Computed values

At the DFT-PBEsol level, the antipolar o-phase of HfO$_2$ with space group P 2_1/b 2_1/c 2_1/a (Pbca) (clamped to the polar phase's (101) plane at 0% biaxial strain, in its own lowest orientation) (remark: not checked against measurements) shows a shortest edge of the pseudocubic cell of 5.018 Å, a middle edge of the pseudocubic cell of 5.042 Å and a longest edge of the pseudocubic cell of 5.212 Å.
At the r²SCAN+rVV10 level, monoclinic (P21/c) Hf0.75Zr0.25O2 with Sc on 6.25% of the cation sites and compensating vacancies on 1.56% of the O sites (stress-free, one quasi-random Hf23Zr7Sc2O63 cell) (remark: not checked against measurements) shows a shortest edge of the pseudocubic cell of 5.108 Å, a middle edge of the pseudocubic cell of 5.184 Å and a longest edge of the pseudocubic cell of 5.271 Å.